[r²SCAN] monoclinic TiSiNbGe₃ (C2): unit-cell parameter a = 4.964 angstrom, b lattice parameter = 8.602 angstrom, lattice parameter c = 5.032 angstrom
[HSE06] (11-20) rhombohedral Pd₃AuSn₆ surface (R-3m), thickness t = 4.4 Å: theoretical bandgap energy = 0.0 eV
[r²SCAN] Mg2BiO4 (I41/amd): average DOS within approximately ±0.4 eV of the Fermi level = 0.279 states/eV per atom
[PBEsol] (11-20) rhombohedral Zr₂GaC surface (R3m), thickness t = 6.6 Å: surface energy γ = 2.0 J/m²
[r²SCAN] Pd2CuSn4 (R-3m): average DOS within approximately ±0.2 eV of the Fermi level = 0.351 states/eV per atom
[HSE06] (100) orthorhombic CaRuGa₂ surface (Pnma), thickness t = 11.0 Å: average DOS within approximately ±0.2 eV of the Fermi level = 0.310 states/eV per atom
[PBEsol] trigonal La₂LuScO₆ (P3m1) (remark: without LO-TO splitting): highest-frequency Γ mode without LO–TO splitting = 635 cm⁻¹
[HSE06] (010) rhombohedral Pb₅S₃Te₂ surface (R-3m), thickness t = 4.3 Å: conduction band minimum below the vacuum level = 3.0 eV
[PBEsol] triclinic Cu₃Nb₂O₈ (P-1), Rh on the Nb site, sublattice concentration 1/4 (remark: not the ground state; doubtful: the moment doesn't fit the electron count, so bands are partly filled on this k-mesh): average DOS within approximately ±0.4 eV of the Fermi level = 0.421 states/eV per atom, spin polarization around the Fermi energy = -6.49 %, net spin magnetization integrated over the cell = 1.804 μB, maximum atom-resolved spin moment = 0.520 μB
[rev-vdW-DF2] As5P (Aem2), Se substituting for P, 1 in 6: unit-cell parameter a = 12.98 angstrom, b lattice parameter = 3.717 angstrom, lattice parameter c = 11.00 angstrom, average of the 3 shortest interatomic distances from the doping site = 2.582 angstrom, relative change in mean atomic volume = -0.416 %
[BLYP] 2H-gallium(III) phosphide, Ti on the Ga site, sublattice concentration 1/18: net spin magnetization integrated over the cell = 1 μB, maximum atom-resolved spin moment = 0.771 μB
[HSE06] ordered chalcopyrite zinc tin diphosphide, Mg on the Zn site, sublattice concentration 1/8 (remark: doubtful: it includes the strain energy of another functional's geometry): substitutional energy = -0.4 eV
[r²SCAN] (110) orthorhombic NbMo₂Pt surface (Ama2), thickness t = 10.2 Å: average DOS within approximately ±0.2 eV of the Fermi level = 0.910 states/eV per atom
[r²SCAN] Pt₂Cu, (0001) slab, ~13 Å thick (remark: doubtful): average DOS within approximately ±0.2 eV of the Fermi level = 0.929 states/eV per atom
[r²SCAN] (100) tetragonal ScTi₂PtN surface (I4/mcm), thickness t = 5.7 Å: E_vac − E_F = 3.0 eV
[r2SCAN+D3(BJ)-ATM] (100) tetragonal Ca₂Mg₅Y surface (I4/mmm), thickness t = 10.7 Å: surface energy γ = 0.8 J/m²